Formula & Symmetry & Theory & Result \\
\hline
In5Hg2Gd & I4/mmm & DFT (r2SCAN) & total magnetic moment per atom 0.00 μB/atom \\
cesium tetrafluoroaluminate & P4/mmm & r2SCAN0 & E_f -3.74 eV per atom \\
MoCrSrO7 & C2/m & DFT (r2SCAN) & theoretical Eg 2.81 eV \\
Os3ReB & P-3m1 & DFT (r2SCAN) & modulus of rigidity (G) 271 GPa; Young modulus 665 GPa \\